DFT results

According to r²SCAN on HSE06 geometries, a substitutional S impurity in diamond cubic Si (space group Fd3̄m) (spin-1/2 defect with charge +1 in a roughly C_3v configuration) has a total spin-up minus spin-down population of the S atoms of 0.04 electrons and a total spin-up minus spin-down population of the Si atoms of 0.96 electrons.